Calculated properties

Crystal; Space group; Case; Functional; Remark; Result
NaYCo4O8; F-43m; Y_Co (q = 0) center, 28 atoms/cell; GGA-PBEsol; -; mean outward NN displacement Δr around the defect 0.251 Å
MgPb3S4; R-3m; V_S (q = 0) center (next to 6 Pb), 32 atoms/cell; r2SCAN meta-GGA; -; "mean outward NN displacement Δr around the defect -0.088 Å; largest displacement of a host atom 0.093 Å"
TaNbN2; P-62m; neutral Ta vacancy (site 2 of 2), 36-atom cell; r2SCAN meta-GGA; -; "mean outward NN displacement Δr around the defect 0.118 Å; largest displacement of a host atom 0.158 Å"
Ga3AlP4; P-1; neutral Al-on-P antisite (site 1 of 4), 32-atom cell; r2SCAN meta-GGA; -; "mean outward NN displacement Δr around the defect 0.157 Å; largest displacement of a host atom 0.179 Å"
RuCoNiAl; I-4m2; neutral Co vacancy, 32-atom cell; r2SCAN meta-GGA; -; "mean outward NN displacement Δr around the defect -0.028 Å; largest displacement of a host atom 0.087 Å"
Ba2AlSiP; P-1; V_Ba (q = 0) center (14-fold site), 30 atoms/cell; GGA-PBEsol; -; "mean outward NN displacement Δr around the defect -0.071 Å; largest displacement of a host atom 0.333 Å"
Be17Ta2; R-3m; V_Ta (q = 0) center, 38 atoms/cell; r2SCAN meta-GGA; -; "mean outward NN displacement Δr around the defect 0.013 Å; largest displacement of a host atom 0.094 Å"
GdAu2Si2; P4/nmm; neutral Si-on-Au antisite (4-fold site), 30-atom cell; GGA-PBEsol; -; "mean outward NN displacement Δr around the defect -0.017 Å; largest displacement of a host atom 0.036 Å"
NbW2Mo5; I4/mmm; neutral Mo-on-W antisite, 32-atom cell; r2SCAN meta-GGA; -; "mean outward NN displacement Δr around the defect -0.002 Å; largest displacement of a host atom 0.002 Å"
MgRh2PdB; P4/mmm; B_Pd (q = 0) center, 30 atoms/cell; r2SCAN meta-GGA; -; "mean outward NN displacement Δr around the defect -1.122 Å; largest displacement of a host atom 1.197 Å"
BaPtAl2; Cmcm; neutral Ba vacancy, 32-atom cell; r2SCAN meta-GGA; -; "mean outward NN displacement Δr around the defect -0.056 Å; largest displacement of a host atom 0.368 Å"
Ag2Cu7Al3; Imm2; neutral Ag-on-Al antisite (next to 2 Ag and 10 Cu), 36-atom cell; r2SCAN meta-GGA; -; "mean outward NN displacement Δr around the defect 0.045 Å; largest displacement of a host atom 0.071 Å"
MnAgIn2Se4; I-42m; Ag_In (q = 0) center, 32 atoms/cell; r2SCAN meta-GGA; -; "mean outward NN displacement Δr around the defect -0.001 Å; largest displacement of a host atom 0.135 Å"
Ca3InO; Pm-3m; neutral In vacancy, 35-atom cell; r2SCAN meta-GGA; -; "mean outward NN displacement Δr around the defect 0.068 Å; largest displacement of a host atom 0.083 Å"
Zr3AuC; Cmcm; V_Zr (q = 0) center (15-fold site), 30 atoms/cell; r2SCAN meta-GGA; doubtful: a label or description may not fit the structure that was computed; mean outward NN displacement Δr around the defect 0.164 Å
TiMo2NbSe8; Pmm2; Ti_Mo (q = 0) center (site 2 of 2), 24 atoms/cell; r²SCAN+rVV10; -; "mean outward NN displacement Δr around the defect 0.016 Å; largest displacement of a host atom 0.106 Å"
In4N2AsSb; Pmm2; Sb_As (q = 0) center, 32 atoms/cell; r2SCAN meta-GGA; -; "mean outward NN displacement Δr around the defect 0.129 Å; largest displacement of a host atom 0.133 Å"
TiMoNi4Si9; Cm; neutral Ni vacancy (site 4 of 4), 45-atom cell; r2SCAN meta-GGA; -; "mean outward NN displacement Δr around the defect -0.095 Å; largest displacement of a host atom 0.289 Å"
CrMoF6; R-3; neutral Mo-on-Cr antisite, 32-atom cell; r2SCAN meta-GGA; -; "mean outward NN displacement Δr around the defect 0.118 Å; largest displacement of a host atom 0.168 Å"
Ti2Sn2SSe7; P3m1; neutral Sn vacancy (site 1 of 2), 36-atom cell; r²SCAN+D3(BJ); -; "mean outward NN displacement Δr around the defect -0.045 Å; largest displacement of a host atom 0.191 Å"
Ga6As5Sb; P3m1; neutral As vacancy (site 2 of 5), 36-atom cell; r2SCAN meta-GGA; -; "mean outward NN displacement Δr around the defect -0.298 Å; largest displacement of a host atom 0.317 Å"
Pd8InSn2; Immm; Pd_Sn (q = 0) center, 33 atoms/cell; r2SCAN meta-GGA; -; "mean outward NN displacement Δr around the defect -0.006 Å; largest displacement of a host atom 0.045 Å"
Ca2LaCu; P4mm; Cu_La (q = 0) center, 32 atoms/cell; GGA-PBEsol; -; "mean outward NN displacement Δr around the defect -0.096 Å; largest displacement of a host atom 0.335 Å"
In4As3Sb; P-4m2; V_Sb (q = 0) center, 32 atoms/cell; r2SCAN meta-GGA; -; "mean outward NN displacement Δr around the defect -0.318 Å; largest displacement of a host atom 0.318 Å"
Pt2Ge; I4/mmm; V_Pt (q = 0) center, 24 atoms/cell; r2SCAN meta-GGA; -; "mean outward NN displacement Δr around the defect -0.038 Å; largest displacement of a host atom 0.091 Å"
NbMo5Pt2; P-4m2; V_Mo (q = 0) center (site 1 of 2), 32 atoms/cell; r2SCAN meta-GGA; -; "mean outward NN displacement Δr around the defect -0.043 Å; largest displacement of a host atom 0.126 Å"
In2Al5P5As2; R3m; neutral Al vacancy (site 5 of 5), 42-atom cell; r2SCAN meta-GGA; -; "mean outward NN displacement Δr around the defect 0.086 Å; largest displacement of a host atom 0.112 Å"
Ti6CuGa2; P-62m; V_Ga (q = 0) center, 27 atoms/cell; r2SCAN meta-GGA; -; "mean outward NN displacement Δr around the defect -0.022 Å; largest displacement of a host atom 0.765 Å"
Zn4STe3; Amm2; V_S (q = 0) center, 32 atoms/cell; HSE06 hybrid DFT; -; "mean outward NN displacement Δr around the defect 0.029 Å; largest displacement of a host atom 0.662 Å"
Zn7Se5Te2; R3m; V_Zn (q = 0) center (site 7 of 7), 42 atoms/cell; r2SCAN meta-GGA; -; "mean outward NN displacement Δr around the defect -0.052 Å; largest displacement of a host atom 0.149 Å"
Ba3SnN; P6_3/mmc; V_Sn (q = 0) center, 30 atoms/cell; r2SCAN meta-GGA; -; "mean outward NN displacement Δr around the defect 0.127 Å; largest displacement of a host atom 0.165 Å"
KCr3O8; P-1; V_Cr (q = 0) center (4-fold site), 36 atoms/cell; HSE06 hybrid DFT; -; "mean outward NN displacement Δr around the defect -0.079 Å; largest displacement of a host atom 1.161 Å"